compound, space group, case, theory, E_surf [J m-2]
tetragonal pentatantalum trisilicide(101) surface, -, -, DFT-r2SCAN, 2.34
monoclinic KVO₂(SO₄)·H₂O(102̄) surface, #14, -, DFT-r2SCAN, 0.26
triclinic Nb2 O11 Sr6(103̄) surface, #1, -, r²SCAN+rVV10, 1.16
cubic O8 Sn1 Zr3(100) surface, #215, -, DFT-PBEsol, 1.50
hexagonal Be1 Ni3 Sc2(112̄2) surface, #194, spin-unpolarized, DFT-r2SCAN, 1.93
monoclinic Fe1 La1 O6 Ru1 Sr1(113̄) surface, #7, -, DFT-r2SCAN, 1.31
orthorhombic Cd3 O4 Sr1(201) surface, #65, -, DFT-r2SCAN, 0.59
rhombohedral Ca2 In1 O6 Ta1(101̄4) surface, #146, -, DFT-r2SCAN, 1.36